Simulation summary

Compound & Symmetry & Method & Remark & net magnetic moment μ [μB/atom] \\
\hline
MnSeO4 & Cmcm & HSE06 & not the ground state & 0.83 \\